First-principles data

We ran GGA-PBEsol on trinickel boride (space group P1, triclinic) and found that its lattice constant a is 4.137 Å, its lattice constant b is 6.251 Å and its lattice constant c is 6.251 Å.
We ran GGA-PBEsol on O substituting for N (next to 3 Nb and 3 Zr) in Zr2TaNb3N6 (space group Pm) (1 in 12) (remark: doubtful: it relaxed to a cell whose proportions differ from the given one's by over 8%) and found that its density of states within about 0.4 eV of the Fermi level is 0.317 states/eV per atom.
We ran DFT-LDA on Cl at the S position (Cl_S) (site 1 of 2) in ordered ScSe0.25S0.75 (space group Cmmm, orthorhombic) (site fraction 1/12) and found that its density of states within about 0.4 eV of the Fermi level is 0.531 states/eV per atom.
When Mo at the Ta position (Mo_Ta) in LiTaCoGa (space group F-43m, cubic) (site fraction 1/8) is calculated with GGA-PBEsol, the substitution energy is 1.4 eV.
We ran vdW-DF-cx on Ba2ZnBiSb (space group Cmc2_1, orthorhombic) (remark: doubtful: the gap is so narrow that the bands may be crossed or inverted) and found that its calculated band gap is 0.1 eV.
When Hg2ZnTe3 (space group Cc) is calculated with HSE, the calculated smallest direct gap is 0.575 eV.
When SnGeSb4Te8 (space group Pm) is calculated with SCAN+rVV10 (remark: doubtful: it includes the strain energy of another functional's geometry), the formation energy is -0.1 eV/atom.
When S at the Cl position (S_Cl) in trigonal Na3InCl6 (site fraction 1/24) is calculated with GGA-PBEsol, the substitution energy is 3.0 eV.
We ran TM on AgCuS6 (space group C2/m, monoclinic) (remark: doubtful: it includes the strain energy of another functional's geometry) and found that its formation energy is 0.0 eV/atom.
When NaHgF3 (space group R3c) is calculated with r2SCAN+D3(BJ)-ATM, the formation energy is -2.1 eV/atom.
When a sheet of NiS6F2 (space group C2/m) (1 layer) is calculated with HSE (remark: not the ground state), the net magnetic moment is 0.2 μB/atom.
We ran HSE on Zn substituting for Co in Co2HfSi2 (space group I4/mmm) (1 in 10) and found that its substitution energy is 1.7 eV.
When LiTiTe2(10-10) surface (space group P-3m1, trigonal) (10.1 Å thin film) is calculated with HSE (remark: doubtful: it includes the strain energy of another functional's geometry), the surface energy is 0.5 J/m2.
When a neutral Sc vacancy in ScAsSe (space group I4/mmm) (30-atom cell) is calculated with r²SCAN, the mean outward shift of the defect site's first shell of neighbours is 0.018 Å and the largest shift of a host atom is 0.115 Å.
When Fe6InGaB (space group P-6) is calculated with HSE, the formation energy is 0.0 eV/atom.
We ran r2SCAN+D3(BJ) on Br at the S position (Br_S) (site 2 of 3) in PtTa2S6 (space group C2/m, monoclinic) (site fraction 1/18) and found that its substitution energy is 0.5 eV.